DFT results

amorphous multicomponent oxide with In, Ga and Zn cations in a mole ratio of 10:1:1, O atom (bonded to 3 In and 1 Zn; 3.58 Å from the defect) at an O vacancy (charge +2; the missing O was bonded to 3 In; nearest metals In at 2.1 Å, In at 2.3 Å, In at 2.5 Å, In at 2.9 Å and In at 3.4 Å) / r²SCAN (remark: such values missed their lab check; a learned potential made the glass; the sign means little, as η is near 1) / ¹⁷O quadrupolar coupling constant C_Q 2.23 MHz / EFG asymmetry parameter η 0.97
BH* → B* + H* on F-precovered Mo(110) (10.7 F/nm²), slab area 1.12 × 10⁻¹⁴ cm² per cell / harmonic transition-state theory on RPBE//rev-vdW-DF2 (remark: the layer rearranges into a higher form than its reference, and a lower one may exist; the layer has a lower arrangement that the search missed; the barrier may be too high, as the path starts above the reactants' lowest state) / log10 k$_{fwd}$ (s⁻¹) at 200 °C 5.0 / log10 k$_{fwd}$ (s⁻¹) at 300 °C 6.3 / log10 k$_{fwd}$ (s⁻¹) at 400 °C 7.3
rutile TiO$_2$ supercell (8 formula units) containing 1 oxygen vacancy and 2 Y substituting for Ti, most stable configuration found, (001)-oriented film, 0% in-plane biaxial strain, Imm2 symmetry, axes of the ideal rutile cell (a ≤ b) / GGA-PBEsol (remark: not checked against measurements; undoped rutile TiO2 comes out much too soft; includes local shifts around the defects) / mean polar displacement Δ_Ti along a 0.083 angstrom / mean polar off-centring of titanium along the b axis 0.083 angstrom / site-averaged Ti polar displacement δ$_c$ 0.000 angstrom / polarization P from ionic displacements and formal charges 10.3 μC/cm2
*SiIN(C(CH$_3$)(NCH$_3$))(CH$_3$) → *Me-amd + *SiI on NiSi$_2$(111) (Si-term.), Me-amd: N,N'-dimethylacetamidinate / r2SCAN+rVV10//rev-vdW-DF2 (remark: the same calculation in rev-vdW-DF2 missed its lab check; a lower path, on which other bonds change too, may exist) / activation energy from the adsorbed reactant 1.00 eV